First-principles data

Formula	System	Theory	Remark	Result
4H-silicon carbide	complex of fluorine on the carbon site and aluminum on the silicon site, 4H polytype, charge +2, on the C site with 4 Si at 1.89 Å and the Si site with 4 C at 1.89 to 1.90 Å, atom: F with 2 Si at 1.89 to 2.35 Å and 1 Al at 2.02 Å, part of the defect	r²SCAN	-	Bader charge of F (ground state) -0.94 e
fluorinated monoclinic HfO2(-111) surface (18.3 F/nm²)	surface F atom (bonded to 2 Hf; 1.4 Å below the adsorbate-free surface's top heavy atom) beside intact adsorbed Hf(NEtMe)4, coverage = 0.76/nm2	r2SCAN on r2SCAN+rVV10 geometries	the surface is metastable, as it has a lower form; a bond of the surface opens	Bader charge of F (ground state) -0.73 e; Bader charge of F (with the core hole, counting its charge) 0.00 e
bare monoclinic-phase ZrO2 (-111) substrate	F atom (bonded to Cl) of intact adsorbed ClF3, coverage = 0.75/nm2	r2SCAN on r2SCAN+rVV10 geometries	at best metastable, as a reacted form is lower	Bader charge of F (ground state) -0.45 e
alpha-germanium	complex of fluorine in an interstitial position and indium at a substitutional site, at the measured lattice, charge 0, atom: F with 1 Ge at 1.85 Å and 1 In at 2.14 Å, part of the defect	r²SCAN	-	Bader charge of F (ground state) -0.77 e
F-terminated Si(100)-(2×1) (one F per dimer atom)	surface F atom (bonded to Si, and to Zr of the adsorbate; 0.3 Å above the adsorbate-free surface's top heavy atom) beside intact adsorbed ZrCp(NMe2)3, coverage = 0.85/nm2	r2SCAN on r2SCAN+rVV10 geometries	at best metastable, as a reacted form is lower	Bader charge of F (ground state) -0.86 e; Bader charge of F (with the core hole, counting its charge) -0.09 e
clean h-La2O3(0001) surface	F atom (bonded to 3 La of the surface; F-surface La 2.51 to 2.62 Å; one of 2 alike) of reacted hexafluorobutadiene (split into 3 × F (on La) and C4F3 (on La and O)), coverage = 0.83/nm2	r2SCAN on r2SCAN+rVV10 geometries	other products may be lower; a little less sure, as it converged slowly	Bader charge of F (with the core hole, counting its charge) -0.04 e; adsorbate's gain of Bader electrons with the core hole (which overstates the charge transfer) 0.14
clean Ta(110) surface	F atom (bonded to 3 Ta of the surface; one of 5 alike) of reacted SF6 (split into FS (on Ta) and 5 × F (on Ta)), coverage = 0.81/nm2	r2SCAN on r2SCAN+rVV10 geometries	other products may be lower	Bader charge of F (ground state) -0.77 e; Bader charge of F (with the core hole, counting its charge) -0.08 e; adsorbate's gain of Bader electrons with the core hole (which overstates the charge transfer) 0.35; range of the initial-state F 1s shifts over the like atoms (highest less lowest) 0.24 eV
tetragonal tin monoxide	complex of a tin monovacancy and fluorine on the oxygen site, charge -1, atom: F with 3 Sn at 2.27 to 2.34 Å and 4 O at 2.62 to 2.86 Å, part of the defect	r²SCAN	-	Bader charge of F (ground state) -0.81 e
AlN(0001), with NH2 on three in four of the top Al atoms and NH3 on the rest	F atom (in ClF, which has no bond to the surface; bonded to Cl) of reacted ClF3 (split into ClF2 (with no bond to the surface) and F (on H)), coverage 1.00 per nm²	r2SCAN on r2SCAN+rVV10 geometries	the slab has an unscreened polarization field; other products may be lower; less sure, as electrons probably drifted into a level that the hole pulls down	Bader charge of F (with the core hole, counting its charge) 0.08 e; adsorbate's gain of Bader electrons with the core hole (which overstates the charge transfer) 0.16